| crystal | symmetry | system | method | remark | work function φ [eV] |
|---|---|---|---|---|---|
| Zr2IrPtSi2 | Pmn21 | (100) surface, 7.8 Å film | DFT (r2SCAN) | - | 4.4 |
| tetragonal barium gold gallium silicide BaAu₂GaSi | #129 | (100) facet, thickness t = 6.8 Å | hybrid DFT (HSE06) | - | 3.4 |
| BaPd2Sb2 | P4/nmm | (100) surface, 7.1 Å film | hybrid DFT (HSE06) | - | 3.8 |
| La6InSn2 | P-62m | (10-10) surface, 22.6 Å film | hybrid DFT (HSE06) | - | 2.7 |
| tetragonal barium scandium silicide BaScSi | #129 | (101) facet, thickness t = 8.0 Å | DFT (LDA) | - | 3.6 |
| orthorhombic intermetallic Mg₂PtPd₃ | #65 | (010) facet, thickness t = 12.1 Å | DFT-PBEsol | - | 4.5 |
| tetragonal intermetallic Ta₅VMo₄ | #123 | (110) facet, thickness t = 4.5 Å | WC | - | 4.3 |
| YScGa | P4/nmm | (100) surface, 6.4 Å film | HSEsol | - | 3.1 |
| tetragonal rhodium silver silicide Rh₂AgSi | #123 | (110) facet, thickness t = 8.1 Å | hybrid DFT (HSE06) | - | 4.8 |
| tetragonal hafnium tantalum germanide HfTaGe | #129 | (101) facet, thickness t = 10.2 Å | DFT-PBEsol | - | 3.6 |
| Sr2Ni2As2N | C2/m | (010) surface, 9.9 Å film | r²SCAN+rVV10 | - | 3.8 |
| AuCu3-type YPd₃ | - | (111) facet, thickness t = 11.7 Å | DFT-PBEsol | - | 4.2 |
| Ru3Ir2NiAl2 | - | (110) film, about 8 Å thick (on the ordered crystal's own axes), with Ti for the outermost Al | HSE03 | - | 4.9 |
| rhombohedral intermetallic LaAg₂Zn | #166 | (101̄0) facet, thickness t = 7.9 Å | HSEsol+SOC | - | 3.3 |
| orthorhombic intermetallic Ti₂AgAl₃ | #65 | (010) facet, thickness t = 12.4 Å | DFT (LDA) | - | 4.3 |
| rhombohedral zirconium carbide Zr₅C₄ | #166 | (101̄1) facet, thickness t = 5.7 Å | DFT-PBEsol | - | 3.4 |
| tetragonal intermetallic Hf₂TaNi | #123 | (110) facet, thickness t = 11.0 Å | DFT-PBEsol | - | 4.2 |
| intermetallic WIr | - | slab cut parallel to the (110) plane, parent-cubic {100} orientation, with a thickness of about 8 Å | WC | - | 4.9 |
| Mg8Pt2Bi3 | Cmmm | (110) surface, 15.3 Å film | HLE17 | - | 3.9 |
| trigonal intermetallic PdNiIn₃ | #164 | (112̄0) facet, thickness t = 8.9 Å | hybrid DFT (HSE06) | - | 4.4 |
| tetragonal scandium titanium tin oxide Sc₂Ti₂Sn₂O | #139 | (100) facet, thickness t = 6.2 Å | DFT (LDA) | - | 3.8 |
| Pd3AuSn6 | R-3m | (11-20) surface, 8.8 Å film | DFT-PBEsol | - | 4.5 |
| α′-Ag₃In | #221 | (111) facet, thickness t = 7.2 Å | BEEF-vdW | doubtful | 4.5 |
| ZrMoN | P4/nmm | (100) surface, 4.8 Å film | r²SCAN+SOC | - | 3.5 |